DFT results

4H-SiC(0001) with a CaSi₂ overlayer / r2SCAN with HSE06 band edges (remark: this method failed its lab check) / electron barrier 1.09 eV / hole barrier 2.05 eV
Fm-3m NdSe(100) on Fm-3m Na2O(110) / r2SCAN+rVV10 with HSE06 band edges (remark: this method failed a lab check: a barrier's change between two metals on one substrate; 4f levels left out) / electron barrier 0.25 eV / hole barrier 3.34 eV
BAs(001) with a NiZn overlayer / r2SCAN with HSE06 band edges (remark: this method failed its lab check) / electron barrier 1.38 eV / hole barrier 0.38 eV
GaSe monolayer on a Ti(101̄0) electrode / r2SCAN+rVV10 with HSE06 band edges (remark: the sheet didn't stay whole; this method failed a lab check: a barrier's change between two contacts, against spectra) / electron barrier 1.932 eV / hole barrier 1.056 eV
IrGe(001) [Pnma]/BAs(110) [F4̄3m] interface / r2SCAN+rVV10 with HSE06 band edges (remark: this method failed a lab check: a barrier's change between two metals on one substrate) / electron barrier 1.52 eV / hole barrier 0.23 eV
AlSb(001) with a Ti₅Ge₃ overlayer / r2SCAN with HSE06 band edges (remark: this method failed a lab check: a barrier's change between two contacts on one III–V crystal; this method failed a lab check: a barrier's change between two nitrides or other such compounds on Si or Ge) / electron barrier 0.88 eV / hole barrier 0.69 eV
ZnSe(110) with a HfGe₂ overlayer / r2SCAN with HSE06 band edges (remark: this method failed a lab check: a barrier's change between two contacts on one III–V crystal; this method failed a lab check: a barrier's change between two nitrides or other such compounds on Si or Ge) / electron barrier 0.87 eV / hole barrier 1.43 eV
HfSe₂ monolayer on a Pt(111) electrode / r2SCAN+rVV10 with HSE06 band edges (remark: this method failed a lab check: a barrier's change between two contacts, against spectra) / electron barrier 0.451 eV / hole barrier 0.685 eV